Simulation summary

Compound; Symmetry; System; Theory; Thermopower S with 1e+18 carriers/cm³ at 600 K [uV/K]; Thermopower S with 1e+19 carriers/cm³ at 600 K [uV/K]; Thermopower S with 1e+20 carriers/cm³ at 600 K [uV/K]; Thermopower S with 1e+21 carriers/cm³ at 600 K [uV/K]
tetragonal strontium titanium trioxide; I4/mcm; p-type carriers; HSE06+SOC; 802; 604; 406; 214
Ag2CdO4Si; I-4; p-type carriers; HSE06+SOC; 611; 413; 222; 77
magnesium zirconium trioxide; R-3; p-type carriers; HSE06+SOC; 869; 670; 472; 273
Cd2MgSe4Zn; I-4; p-type carriers; r2SCAN+SOC; 635; 437; 247; 104